Computed values

According to PBE+D3(BJ), trigonal Re1 S1 Se1 (No. 164) has a bulk modulus of 55 GPa.

According to GGA-PBEsol, tetragonal chromium tantalate (No. 109) ((110) in-plane biaxial strain of +1.6%) has a hole mass (harmonic mean over directions) of 1.889 m_e, a largest spin moment on one atom of 2.760 μB, an energy relative to the unstrained cell of 4.698 meV/atom and a mean in-plane stress, positive in tension of 4.588 GPa.